DFT results

Na3Ca3InP4 [P63mc] / r2SCAN / theoretical least direct gap: 1.30 eV
RbCaTiCl6 [C2/c] / HSE06 / theoretical least direct gap: 2.81 eV
Sr3CaSn4O12 [Pm] / HSE06 / theoretical least direct gap: 3.75 eV / theoretical band gap with spin-orbit coupling: 3.68 eV / theoretical least direct gap with spin-orbit coupling: 3.75 eV
Rb3InSi5O12(OH)2 [Cc] / HSE06 / theoretical least direct gap: 6.06 eV / theoretical band gap with spin-orbit coupling: 6.06 eV
RbUS4 [C2/c] / HSE06 / theoretical least direct gap: 1.85 eV
PdPBr3 [C2/m] / HSE06 / theoretical least direct gap: 2.40 eV / theoretical band gap with spin-orbit coupling: 2.15 eV
SrY2PtO5 [P4/mbm] / HSE06 / theoretical least direct gap: 4.28 eV / theoretical band gap with spin-orbit coupling: 4.01 eV / theoretical least direct gap with spin-orbit coupling: 4.10 eV
Sb2TeSe2 [Pnma] / HSE06 / theoretical least direct gap: 0.51 eV / theoretical band gap with spin-orbit coupling: 0.34 eV / theoretical least direct gap with spin-orbit coupling: 0.45 eV
RbAgTmCl5 [C2/c] / HSE06 (remark: 4f levels left out) / theoretical least direct gap: 4.93 eV
CICl2F3 [Cmce] / HSE06 / theoretical least direct gap: 3.31 eV / theoretical band gap with spin-orbit coupling: 3.30 eV / theoretical least direct gap with spin-orbit coupling: 3.30 eV
Rb5SiO4(OH) [C2/m] / HSE06 / theoretical least direct gap: 4.35 eV / theoretical band gap with spin-orbit coupling: 4.29 eV
BaYAuSe3 [Cmcm] / HSE06 / theoretical least direct gap: 2.20 eV / theoretical band gap with spin-orbit coupling: 1.88 eV / theoretical least direct gap with spin-orbit coupling: 2.14 eV
LiRhTiO4 [Imma] / HSE06 / theoretical least direct gap: 2.76 eV / theoretical band gap with spin-orbit coupling: 2.76 eV
SiH4Se [Amm2] / HSE06 / theoretical least direct gap: 4.10 eV / theoretical band gap with spin-orbit coupling: 4.09 eV
RbCuH2F8 [C2/m] / HSE06 / theoretical least direct gap: 2.66 eV / theoretical band gap with spin-orbit coupling: 2.64 eV
Sr2MgSb2 [Cmc2_1] / HSE06 / theoretical least direct gap: 1.61 eV / theoretical band gap with spin-orbit coupling: 1.17 eV / theoretical least direct gap with spin-orbit coupling: 1.48 eV
LiCe4OS6 [P6_3mc] / HSE06 / theoretical least direct gap: 0.10 eV
CaMgGe2O6 [C2/c] / HSE06 / theoretical least direct gap: 4.68 eV / theoretical band gap with spin-orbit coupling: 4.56 eV
Ba6N3HCl2 [P-3m1] / HSE06 / theoretical least direct gap: 1.95 eV / theoretical band gap with spin-orbit coupling: 1.91 eV
C4H13GaN2 [P-1] / HSE06 / theoretical least direct gap: 5.45 eV / theoretical band gap with spin-orbit coupling: 5.45 eV
(C4H6O2N2)(C2H2O4)·2H2O [P-1] / HSE06 / theoretical least direct gap: 5.44 eV / theoretical band gap with spin-orbit coupling: 5.36 eV
cotunnite-type strontium hydride [Pnma] / HSE06 / theoretical least direct gap: 4.92 eV / theoretical band gap with spin-orbit coupling: 4.15 eV
Sr(AsF3)(AsF6)2 [P212121] / HSE06 / theoretical least direct gap: 7.33 eV / theoretical band gap with spin-orbit coupling: 7.33 eV
Li2GdIO6 [R-3] / HSE06 / theoretical least direct gap: 5.00 eV / theoretical band gap with spin-orbit coupling: 4.75 eV